DFT results

[r²SCAN+rVV10] clean W(110) surface, W(CO)6 adsorbed on a full inhibitor layer of butanethiol (bound by BuSH → C4H9S* + ½ H2; 6.1 per nm²), less one molecule per cell,, 1.48 nm² cell (remark: the reference layer relaxed to a lower form): minimum interatomic distance between C of the adsorbed molecule and H of the inhibitor layer = 2.69 Å, Δz of the precursor's W from the undisturbed layer's top heavy atom, positive above it = 2.1 Å, sum of the Bader net atomic charges over the adsorbed molecule = -0.13 e
[r²SCAN+rVV10] hydroxylated wurtzite ZnO(0001) (5.6 bridging OH/nm²), bis(ethylcyclopentadienyl)ruthenium adsorbed on a full inhibitor layer of (dimethylamino)trimethylsilane (bound by SiMe3(NMe2) + H* → SiC3H9* + C2H7N; 2.8 per nm²), 1.44 nm² cell (remark: the polar slab has an unscreened field): minimum interatomic distance between C of the adsorbed molecule and H of the inhibitor layer = 2.73 Å, Δz of the precursor's Ru from the undisturbed layer's top heavy atom, positive above it = 4.5 Å, sum of the Bader net atomic charges over the adsorbed molecule = 0.00 e
[r²SCAN+rVV10] bare Cu(111), (cyclopentadienyl)trimethoxohafnium adsorbed on a full inhibitor layer of acetic acid (bound by AcOH → C2H3O2* + ½ H2; 6.7 per nm²), 1.48 nm² cell: minimum interatomic distance between C of the adsorbed molecule and H of the inhibitor layer = 2.59 Å, Δz of the precursor's Hf from the undisturbed layer's top heavy atom, positive above it = 3.6 Å, sum of the Bader net atomic charges over the adsorbed molecule = 0.00 e
[r²SCAN+rVV10] bare TiN(100), dicarbonyl(cyclopentadienyl)(ethyl)ruthenium adsorbed on a full inhibitor layer of aniline (bound by aniline → C6H6N* + ½ H2; 4.5 per nm²), 1.78 nm² cell: minimum interatomic distance between C of the adsorbed molecule and H of the inhibitor layer = 2.65 Å, Δz of the precursor's Ru from the undisturbed layer's top heavy atom, positive above it = 3.5 Å, sum of the Bader net atomic charges over the adsorbed molecule = -0.01 e
[r²SCAN+rVV10] clean Mo(110) surface, Si(NCO)4 adsorbed on a full inhibitor layer of butanethiol (bound by BuSH → C4H9S* + ½ H2; 5.9 per nm²), 1.54 nm² cell: minimum interatomic distance between C of the adsorbed molecule and H of the inhibitor layer = 2.59 Å, Δz of the precursor's Si from the undisturbed layer's top heavy atom, positive above it = 3.4 Å, sum of the Bader net atomic charges over the adsorbed molecule = -0.02 e
[r²SCAN+rVV10] bare Pt(111), tricarbonyl(trimethylenemethane)ruthenium adsorbed on a full inhibitor layer of acetic acid (bound by AcOH → C2H3O2* + ½ H2; 7.2 per nm²), less one molecule per cell,, 1.67 nm² cell: minimum interatomic distance between C of the adsorbed molecule and H of the inhibitor layer = 2.72 Å, sum of the Bader net atomic charges over the adsorbed molecule = -0.01 e
[r²SCAN+rVV10] a-SiO2 with an OH site density of 4.1 sites/nm², bis(ethylcyclopentadienyl)ruthenium adsorbed on a full inhibitor layer of phenylphosphonic acid (bound by PhPO3H2 + OH* → PC6H6O3* + H2O; 3.4 per nm²), 1.45 nm² cell (remark: one patch of a glass that a learned potential made; the slab has a lower form): minimum interatomic distance between C of the adsorbed molecule and H of the inhibitor layer = 2.63 Å, Δz of the precursor's Ru from the undisturbed layer's top heavy atom, positive above it = 1.4 Å, sum of the Bader net atomic charges over the adsorbed molecule = 0.01 e
[r²SCAN+rVV10] clean Ru(0001) surface, (cyclopentadienyl)tris(dimethylamido)hafnium adsorbed on a full inhibitor layer of benzotriazole (bound by benzotriazole → C6H5N3*; 1.9 per nm²), 1.57 nm² cell: minimum interatomic distance between C of the adsorbed molecule and H of the inhibitor layer = 2.30 Å, Δz of the precursor's Hf from the undisturbed layer's top heavy atom, positive above it = 2.2 Å, sum of the Bader net atomic charges over the adsorbed molecule = -0.02 e